DFT results

crystal, case, functional, remark, εxx^∞ (x ⊥ c), "ε∞,∥"
wurtzite AlN with Mg on 16.7% of the cation sites and Zr on 16.7% of the cation sites, "(0001) film at +1% biaxial strain, one quasi-random Al32Mg8Zr8N48 cell", r²SCAN+rVV10, this method missed its lab check, 4.95, 5.17